Calculated properties

cubic SrTiO3 in Pm-3m, Cr on Sr's site, with the pure elements as reservoirs
functional: rev-vdW-DF2 with HSE06 band edges
remark: not checked against measurements
defect formation energy with EF halfway between the VBM and CBM: 3.74 eV
q minimizing the formation energy E_f(q) at EF = Eg/2 above the VBM: 1 e

Ti vacancy in a stack of amorphous HfO2 between Ti3AlC(001) electrodes, electrode surface layer at interface 1, site coordination 4 Al + 1 C + 1 O, 7.2×10¹³/cm²
functional: hybrid DFT (HSE06)
remark: one site in one model; includes a wider rearrangement of the stack; run without spin; a hybrid's energy for a metal is a doubtful reference; not checked against measurements
formation energy at the electrode's Fermi level (against hcp Ti): 2.76 eV

bare Ru(0001) slab, reaction C3H8ClSi* + H2 → SiMe3Cl + H* at a full inhibitor layer of chlorotrimethylsilane (bound by SiMe3Cl → SiC3H8Cl* + ½ H2; 1.9 per nm²), 1.57 nm² slab cell, gas phase at 10 Pa
functional: transition-state theory on optB88-vdW//r2SCAN+rVV10
remark: r2SCAN+rVV10 missed its lab check on layers' densities and losses; a barrierless path may exist; a higher saddle may lie on the way; some of the layer's molecules broke further as it was packed; the loss may only thin the layer; the reference surface relaxed to a lower form; the surface rearranged as it relaxed
log10(net TOF / s⁻¹) at 150 °C, without competing reactions: -1.1
log10(net TOF / s⁻¹) at 250 °C, without competing reactions: -0.2
log10(net TOF / s⁻¹) at 350 °C, without competing reactions: 0.3
log10(net TOF / s⁻¹) at 450 °C, without competing reactions: 0.8

monoclinic zirconia in P21/c, O vacancy, charge 0, on the O site with 4 Zr at 2.15 to 2.27 Å, atom: Zr with 6 O at 2.05 to 2.26 Å, 2.2 Å from the defect
functional: r2SCAN ΔSCF
remark: such values missed their lab check, which had only other elements
Zr 3d core-level binding energy shift from the defect-free crystal: -0.97 eV
initial-state contribution to the Zr 3d core-level shift relative to the perfect crystal: -0.43 eV
final-state contribution to the Zr 3d core-level shift relative to the perfect crystal: -0.54 eV

a-HfO2 slab with 6.7 surface OH per nm², tetrakis(dimethylamido)hafnium adsorbed on a full inhibitor layer of hexamethyldisilazane (bound by SiMe3(NHSiMe3) + H* → SiC3H9* + SiC3H11N; 2.5 per nm²), less one molecule per cell,, A = 1.19 nm² per cell
functional: transition-state theory on optB88-vdW//r2SCAN+rVV10
remark: not checked against measurements; one patch of a glass that a learned potential made; with estimated vibrations
Arrhenius activation energy for molecular desorption (250 °C): 1.22 eV
150 °C rate constant for desorption as the intact molecule, as log10(k/s⁻¹): 4.6
250 °C rate constant for desorption as the intact molecule, as log10(k/s⁻¹): 7.4
350 °C rate constant for desorption as the intact molecule, as log10(k/s⁻¹): 9.2

amorphous InGaZnO4, In atom (bonded to 5 O at 2.05 to 2.19 Å), defect-free, melt-quenched sample 3
functional: r2SCAN with semicore states
remark: such values missed their lab check, which had only other elements; a learned potential made the glass; the sign means little, as η is near 1
¹¹⁵In nuclear quadrupole coupling constant (C_Q): 136 MHz

C_S defect in a free-standing 1T-ZrS2 monolayer
functional: hybrid DFT (HSE06)
remark: the same atoms are lower as another defect; a lower bound, as the guest's own compounds aren't counted; not checked against measurements
neutral formation energy, Zr-rich, with C from graphite: 2.45 eV
neutral formation energy, S-rich, with C from graphite: 5.10 eV

P42/nmc ZrO2 containing 6.25 cation% Al, 6.25 cation% Ga and compensating vacancies on 3.12% of O sites, zero pressure, one Zr28Al2Ga2O62 SQS
functional: hybrid DFT (HSE06)
remark: not checked against measurements; the tetragonal cell is distorted, and is tetragonal only on average
average high-frequency dielectric constant ε∞: 4.52

β-Si3N4(0001) slab carrying 6.0 OH and 6.0 NH surface groups per nm², reaction O-H* + Ru(EtCp)2 → O-Ru(EtCp)* + EtCpH (Ru(EtCp)2 = bis(ethylcyclopentadienyl)ruthenium) at a full inhibitor layer of (dimethylamino)trimethylsilane (bound by SiMe3(NMe2) + H* → SiC3H9* + C2H7N; 2.0 per nm²), less one molecule per cell,, 1.50 nm² slab cell, gas phase at 10 Pa
functional: transition-state theory on ωB97M-V//r2SCAN+rVV10
remark: not checked against measurements; the slab has a lower form; with estimated vibrations
Arrhenius activation energy for product desorption into the gas phase at 250 °C: 1.48 eV
log10 of the desorption rate constant of the gaseous product in s⁻¹ at 250 °C: 5.4

the reaction SiClN(C(CH3)(NCH(CH3)2))(CH(CH3)2)* → iPr-amd* + SiCl* on Co/Si-terminated CoSi2(110), iPr-amd: N,N'-diisopropylacetamidinate
functional: r2SCAN+rVV10//rev-vdW-DF2
remark: the same calculation in rev-vdW-DF2 missed its lab check; no saddle, as the path falls straight to the products
forward barrier on the proposed reaction coordinate, measured from the adsorbed reactant: 0.38 eV

the gas-phase dissociative ionization e⁻ + tfac → CH3C(O)CHCO + CF3⁺ + 2 e⁻, parent molecule: the neutral radical of the trifluoroacetylacetonato ligand
functional: PBE0-D3(BJ)//ωB97X-D3(BJ)
remark: not checked against measurements
thermochemical onset at 0 K: 10.24 eV

a free-standing (100) film of 6 cation layers cut from polar orthorhombic (Pca21) ZrO2, polar axis c, 1×2 cell, bare, doped with 1 Ti for Zr per 51 Å² cell, dopants in the second cation layer
functional: r2SCAN+rVV10
remark: this method missed its lab check; the doped film is only metastable; includes the doped film's leaving its phase with the dopants in the middle
Ti seg. energy vs. mid-film position (favorable when negative): 0.190 eV per Ti

gas-phase dissociative electron attachment e⁻ + AlBr3(OMe2) → AlBr2(OMe2)⁻ + Br
functional: PBE0-D3(BJ)//ωB97X-D3(BJ)
remark: not checked against measurements
thermochemical onset at 0 K: 2.85 eV

surface-bound AlHCl2 on aluminum-terminated RuAl(100)
functional: detailed balance with unit sticking on RPBE//rev-vdW-DF2
remark: the same calculation in rev-vdW-DF2 missed its lab check on binding energies
log10 of the rate constant for desorption in s⁻¹ at 200 °C: -1.2
log10 of the rate constant for desorption in s⁻¹ at 300 °C: 2.0
log10 of the rate constant for desorption in s⁻¹ at 400 °C: 4.3

the reaction NH3* + I* → NH2* + HI* on Ni/Si-terminated NiSi(111)
functional: RPBE//rev-vdW-DF2
remark: not checked against measurements
ΔE_rxn (species adsorbed separately): 1.40 eV

an isolated pair of neutral I and Hg atoms, lowest electronic state found
functional: scalar-relativistic r2SCAN
HOMO energy at 1.5 Å: -3.97 eV
HOMO energy at 1.6 Å: -4.21 eV
HOMO energy at 1.8 Å: -4.62 eV
HOMO energy at 2 Å: -5.01 eV
HOMO energy at 2.2 Å: -5.40 eV
HOMO energy at 2.4 Å: -5.76 eV